Crystal	Symmetry	System	Method	Remark	Result
Mo$_{2}$SSe$_{3}$	-	two-dimensional (2D) nanosheet	DFT (r2SCAN)	doubtful	ionization potential 5.51 eV
Ni$_{3}$Al	Fm$\bar{3}$m, #225	-	DFT (LDA)	doubtful	density of states within about 0.2 eV of the Fermi level 0.661 states/eV per atom
Ru$_{2}$PtNi	P2/m, #10	-	DFT-PBE	-	volume 13.6 Å³ per atom
Al$_{5}$GaP$_{6}$	P31m, #157	-	GFN1-xTB (tight binding)	-	shear modulus (Hill average) 37.18 GPa; Young's modulus (Hill average) 94.11 GPa; elastic constant C11 122.5 GPa; elastic constant C12 45.84 GPa; elastic constant C13 31.07 GPa; elastic constant C33 141.0 GPa
ZrP2S6	Fdd2	-	DFT-PBEsol	-	formation energy -0.69 eV per atom
Cu$_{2}$In$_{2}$Se$_{3}$S	C2, #5	-0.8% uniaxial strain along [010]	SevenNet-l3i5+D3(BJ) (machine-learned potential)	-	volume 23.4 Å³ per atom
Cd2Hg2S3Se	Cm	-	DFT-PBEsol	-	density 6.389 g/cm³; mean distance to the nearest neighbour 2.552 Å; lattice constant a 15.48 Å; lattice constant b 4.194 Å; lattice constant c 7.262 Å; β of the conventional cell 117.9 °
Ge2SSe3	C2	-	DFT (r2SCAN)	-	shortest distance from Se to its first shell of neighbours 2.364 Å; longest distance from Se to its first shell of neighbours 2.371 Å
ZrNb$_{2}$MoN$_{4}$	Cm, #8	-	DFT (r2SCAN)	-	lattice constant a 12.60 Å; lattice constant b 2.994 Å; lattice constant c 5.095 Å; density 8.068 g/cm³; mean distance to the nearest neighbour 2.209 Å; β of the conventional cell 113.3 °
K2In2V2O7	P1	-	PBE+U	-	volume 14.5 Å³ per atom
wurtzite AlP	-	-3.6% biaxial strain in the (11-20) plane, other dimensions held	WC	without LO-TO splitting	highest zone-center phonon frequency 480 cm⁻¹
LaYO$_{3}$	P3m1, #156	-1.2% biaxial strain in the (0001) plane	TPSS	-	mean electron effective mass 1.05 electron masses